Computed values

crystal, symmetry, case, method, result
RbFr₄Br₅, "Immm, no. 71", -, DFT-PBEsol, theoretical smallest direct gap 3.833 eV
BiIrY (10-10), "P-62m, no. 189", 19.7-Å-thick slab, DFT-r2SCAN, work function 3.24 eV